Calculated properties

compound	space group	theory	remark	static relative permittivity (at 0 K)
magnesium oxide	-	DFT (PBEsol)	this method missed its lab check; r2SCAN+rVV10 misses the rise in permittivity seen in real (Be,Mg)O films	10.1
orthorhombic lanthanum scandate	No. 62	r2SCAN+rVV10 with PBEsol's Born charges and ε∞	-	29.7
orthorhombic lanthanum indate	No. 62	DFT (PBEsol)	-	26.3
orthorhombic calcium hafnate	No. 62	DFT-LDA	-	28.8
Ca4Sn3O10	No. 14	r2SCAN+rVV10 with PBEsol's Born charges and ε∞	the Ruddlesden-Popper cell can't hold tilts that may lower it	14.1